First-principles data

| Crystal | System | Functional | Remark | Result |
|---|---|---|---|---|
| amorphous In-Ga-Zn oxide (In:Ga:Zn = 2:1:2) | defect-free, quenched sample 7 | LAK ΔSCF on r2SCAN geometries | such values missed their lab check; a learned potential made the glass | change in the mean binding-energy difference O 1s less In 3d (relative to crystalline In2O3) 0.13 eV; change in the mean binding-energy difference O 1s less Ga 2p (relative to crystalline β-Ga2O3) -0.39 eV; change in the mean binding-energy difference O 1s less Zn 2p (relative to crystalline ZnO) -0.41 eV |
| amorphous In-Ga-O with In:Ga = 1:5 | defect-free, quenched sample 5 | HSE06 ΔSCF on r2SCAN geometries | such values missed their lab check; a learned potential made the glass | change in the mean binding-energy difference O 1s less In 3d (relative to crystalline In2O3) 0.41 eV; change in the mean binding-energy difference O 1s less Ga 2p (relative to crystalline β-Ga2O3) -0.14 eV |
| amorphous 4:1:1 indium-gallium-zinc oxide | defect-free | LAK ΔSCF on r2SCAN geometries | such values missed their lab check; a learned potential made the glass | change in the mean binding-energy difference O 1s less In 3d (relative to crystalline In2O3, highest of 7 quenched samples) 0.14 eV; scatter (1σ) of the change in the mean binding-energy difference O 1s less In 3d (over 7 quenched samples) 0.07 eV; change in the mean binding-energy difference O 1s less Zn 2p (relative to crystalline ZnO, mean over 7 quenched samples) -0.51 eV; change in the mean binding-energy difference O 1s less Zn 2p (relative to crystalline ZnO, lowest of 7 quenched samples) -0.70 eV; change in the mean binding-energy difference O 1s less Zn 2p (relative to crystalline ZnO, highest of 7 quenched samples) -0.42 eV; scatter (1σ) of the change in the mean binding-energy difference O 1s less Zn 2p (over 7 quenched samples) 0.09 eV |
| amorphous In-Zn-O with In:Zn = 1:2 | defect-free, quenched sample 4 | r2SCAN ΔSCF | such values missed their lab check; a learned potential made the glass | change in the mean binding-energy difference O 1s less In 3d (relative to crystalline In2O3) -0.08 eV; change in the mean binding-energy difference O 1s less Zn 2p (relative to crystalline ZnO) -0.46 eV |